Simulation summary

Formula; Symmetry; Functional; Result
DyCoRu2B2; Cmmm; r²SCAN; "density 9.94 g/cm3; E_hull (compound itself excluded from the hull) 20 meV per atom; total DOS at the Fermi energy 0.38 per eV per atom"
Cs2CaTe2; P-3m1, No. 164; r2SCAN+rVV10; "density 4.27 g/cm3; E_hull (compound itself excluded from the hull) 211 meV per atom; cohesive energy of the solid 3.08 eV/atom"
ScNi4Al8; I4/mmm, No. 139; GGA-PBE; "density 4.48 g/cm3; E_hull (compound itself excluded from the hull) 10 meV per atom; cohesive energy of the solid 4.47 eV/atom; total DOS at the Fermi energy 0.36 per eV per atom"
CaSiSe3; P-1; r²SCAN; "density 3.38 g/cm3; E_hull (compound itself excluded from the hull) 51 meV per atom; cohesive energy of the solid 4.06 eV/atom"